First-principles data

a regular O atom (as a self-trapping site) near the interface of amorphous HfO2 on amorphous InGaZn4O7 (interface 2, depth 3.6 Å into a-HfO2, 3 hafnium neighbors) was studied in HISS (remark: one site in one model; not converged with the cell's size; the same calculation in HSE06 missed its lab check), where its ε(+2/+1) − E_VBM, a-InGaZn4O7 equals 1.33 eV.